hexagonal AuBa2Cu (P6_3/mmc) | PBEsol | elastic constant C33: 21.13 GPa | elastic constant C44: 4.51 GPa | highest zone-centre vibration of the computed cell: 148.3 cm⁻¹ | energy of mixing from BaCu and BaAu in the P63/mmc structure: -41.89 meV/atom | Poisson's ratio (Hill average): 0.313 | longitudinal speed of sound in a polycrystal: 2.233 km/s